Calculated properties

crystal, system, method, remark, electric quadrupole interaction constant C_Q(⁶⁷Zn) [MHz], asymmetry η_Q of the quadrupole coupling tensor
a-InGaZnO4 obtained at a quenching rate of 270 K ps⁻¹, "Zn atom (bonded to 4 O; 3.72 Å from the defect) at an O vacancy (charge 0; the missing O was bonded to 1 In, 1 Ga and 2 Zn; nearest metals Ga at 1.5 Å, In at 1.9 Å, Zn at 2.2 Å, Zn at 2.5 Å and In at 3.5 Å)", r2SCAN, such values missed their lab check; a learned potential made the glass, 24.6, 0.47